Calculated properties

formula; symmetry; case; theory; remark; energy of substitution [eV]
ordered Mg0.2Hg0.8Te; No. 8; Hg-site In (site 3 of 4), substituted fraction x = 1/12; GGA-PBEsol; doubtful; -0.02
Sb2AsS2; No. 12; Sb-site In (3-fold site), substituted fraction x = 1/12; rVV10; -; 0.28
Ta2Pd3; No. 139; Ta-site Nb, substituted fraction x = 1/10; PET-OMat-S (machine-learned potential); -; 0.02
CrB-type NbB; Cmcm; Cl substituting for B, 1 in 14; LDA; doubtful: it includes the strain energy of another functional's geometry; 4.60
Ge7S2Te5; Cm; Se substituting for Te (site 3 of 5), 1 in 15; PET-OMat-S (machine-learned potential); -; -0.24
ZrGeO4; I41/a; Li substituting for Zr, 1 in 8; MS1; doubtful: it includes the strain energy of another functional's geometry; 11.96
V7Ge; Pm-3; In substituting for Ge, 1 in 4; LDA; doubtful: it includes the strain energy of another functional's geometry; 2.01
Mg2SiO4; No. 164; Si-site Pd, substituted fraction x = 1/6; r2SCAN-L; doubtful: it includes the strain energy of another functional's geometry; 9.07
ordered Sn0.25Ge0.75Te; No. 6; Ge-site B (site 2 of 3), substituted fraction x = 1/12; rVV10; -; 2.67
V3S4; P63/m; Te substituting for S (4-fold site), 1 in 16; r2SCAN+D3(BJ)-ATM; doubtful: it includes the strain energy of another functional's geometry; 1.61
BaO2; Cmce; S substituting for O (site 1 of 2), 1 in 16; GGA-PBEsol; -; 0.62
Bi4Si3O12; I-43d; Cr substituting for Si, 1 in 6; HSE06; doubtful: it includes the strain energy of another functional's geometry; 3.68
Y2PTe; No. 194; Y-site Ta, substituted fraction x = 1/16; AM05; doubtful: it includes the strain energy of another functional's geometry; 2.97
Y2AuZn3Ga4; No. 21; Ga-site Al (site 1 of 3), substituted fraction x = 1/12; HSE06; -; 0.06
HfPd9Zn2; No. 123; Pd-site Pt (site 2 of 4), substituted fraction x = 1/36; r²SCAN; -; -0.05
Ca5As3; P63/mcm; Ta substituting for Ca (14-fold site), 1 in 20; vdW-DF-cx; doubtful: it includes the strain energy of another functional's geometry; 3.98
Ti2W7; No. 164; W-site Ta (next to 4 Ti and 10 W), substituted fraction x = 1/28; GGA-PBEsol; -; 0.16
RuPdGaAl; F-43m; Zn substituting for Ga, 1 in 8; HSE06; doubtful: it includes the strain energy of another functional's geometry; -0.10
In4Al3As2Sb5; Cm; Sn substituting for Al (next to 4 Sb), 1 in 9; GGA-PBEsol; -; 0.75
Ru3FeGa2; P4/mmm; Cd substituting for Ga, 1 in 8; r2SCAN+rVV10; -; 1.98
HgZnSeTe; No. 115; Zn-site Cd (next to 4 Te), substituted fraction x = 1/8; HSE06; -; 0.15
Y2ScAs2; No. 127; As-site Al, substituted fraction x = 1/12; SevenNet-0 (machine-learned potential); -; 1.95
Be12Au; No. 139; Au-site Ag, substituted fraction x = 1/4; SevenNet-l3i5 (machine-learned potential); -; 0.39
Mg2Zn3SSe4; No. 44; Mg-site Be (next to 4 Se), substituted fraction x = 1/10; r²SCAN; -; 1.21